Calculated properties

We ran r2SCAN meta-GGA on non-crystalline hafnium zirconium aluminum lanthanum oxide (Hf₀.₆₂Zr₀.₁₆Al₀.₁₁La₀.₁₁O₁.₈₉) (remark: a learned potential made the glass) and found that its static dielectric constant is 19.635.
When non-crystalline B39H37N24 (2.572 g/cm3) is calculated with r2SCAN meta-GGA (remark: a learned potential made the glass), the static dielectric constant is 8.099.
When non-crystalline Ge27Te26Se26S21 (at.%) is calculated with r2SCAN meta-GGA (remark: a learned potential made the glass), the static dielectric constant is 10.773.
When amorphous In39Ga30Zn19Sn12 oxide is calculated with r2SCAN meta-GGA (remark: a learned potential made the glass), the static dielectric constant is 15.389.
When non-crystalline Ge24Te22Se54 (at.%) is calculated with r2SCAN+rVV10 (remark: a learned potential made the glass), the static dielectric constant is 12.8.
When non-crystalline Ge19Te54Se27 (at.%) is calculated with r2SCAN meta-GGA (remark: a learned potential made the glass), the static dielectric constant is 18.921.
When non-crystalline (SnO2)0.541(ZnO)0.354(In2O3)0.105 is calculated with r2SCAN meta-GGA (remark: a learned potential made the glass), the static dielectric constant is 14.408.
We ran r2SCAN meta-GGA on amorphous Ge25As20In14Se41 (remark: a learned potential made the glass) and found that its static dielectric constant is 20.472.
When non-crystalline (ZrO2)0.585(Ta2O5)0.152(SiO2)0.195(Y2O3)0.067 is calculated with r2SCAN meta-GGA (remark: a learned potential made the glass), the static dielectric constant is 18.062.
When non-crystalline (In2O3)0.613(ZnO)0.387 is calculated with r2SCAN meta-GGA (remark: a learned potential made the glass), the static dielectric constant is 15.597.
When amorphous Sn57Ga34In9 oxide is calculated with r2SCAN meta-GGA (remark: a learned potential made the glass), the static dielectric constant is 14.221.
When non-crystalline (SnO2)0.638(ZnO)0.234(In2O3)0.064(ZrO2)0.064 is calculated with r2SCAN meta-GGA (remark: a learned potential made the glass), the static dielectric constant is 14.546.
When non-crystalline Si0.56Ca0.27B0.11Al0.06O0.722N0.615 is calculated with r2SCAN meta-GGA (remark: a learned potential made the glass), the static dielectric constant is 9.165.
We ran r2SCAN meta-GGA on non-crystalline (SiO2)0.75(B2O3)0.212(P2O5)0.037 (remark: a learned potential made the glass) and found that its static dielectric constant is 3.645.
We ran r2SCAN meta-GGA on non-crystalline (SiO2)0.826(Al2O3)0.043(B2O3)0.043(MgO)0.087 (remark: a learned potential made the glass) and found that its static dielectric constant is 4.134.
We ran r2SCAN meta-GGA on non-crystalline (Ta2O5)0.77(HfO2)0.124(TiO2)0.106 (remark: a learned potential made the glass) and found that its static dielectric constant is 20.888.
When non-crystalline Si48B9C22N21 (at.%, 2.613 g/cm3) is calculated with r2SCAN meta-GGA (remark: a learned potential made the glass), the static dielectric constant is 12.433.
We ran r2SCAN meta-GGA on non-crystalline (HfO2)0.72(MgO)0.21(SiO2)0.07 (remark: a learned potential made the glass) and found that its static dielectric constant is 17.475.
We ran r2SCAN meta-GGA on non-crystalline (HfO2)0.837(Ta2O5)0.11(Nb2O5)0.052 (remark: a learned potential made the glass) and found that its static dielectric constant is 19.639.
When amorphous In61Ga29Sn10 oxide is calculated with r2SCAN meta-GGA (remark: a learned potential made the glass), the static dielectric constant is 13.838.
We ran r2SCAN meta-GGA on non-crystalline (Nb2O5)0.423(TiO2)0.462(Ta2O5)0.115 (remark: a learned potential made the glass) and found that its static dielectric constant is 27.677.
When non-crystalline (Ta2O5)0.25(La2O3)0.221(TiO2)0.397(SiO2)0.132 is calculated with r2SCAN meta-GGA (remark: a learned potential made the glass), the static dielectric constant is 20.401.
When amorphous Si58Sr23B19 oxide is calculated with r2SCAN meta-GGA (remark: a learned potential made the glass), the static dielectric constant is 5.937.
We ran r2SCAN meta-GGA on non-crystalline (SiO2)0.721(Al2O3)0.163(MgO)0.116 (remark: a learned potential made the glass) and found that its static dielectric constant is 5.707.